With PET-OMAD-S (machine-learned potential), we obtain for monoclinic GeSi$_{2}$ in Cm (-2% uniaxial deformation along [010]) an energy relative to the unstrained structure of 3.336 meV/atom and an applied uniaxial stress (σ > 0 for tension) of -2.596 GPa.
Calculations on rhombohedral Sc$_{2}$InAlO$_{6}$ in R3 (under biaxial strain of -1% in the (0001) plane) with mBJ yield a calculated direct band gap of 5.809 eV.